Calculated properties

triclinic C18H15CrNO3 (P-1) | r²SCAN+rVV10 | E_f -0.14 eV per atom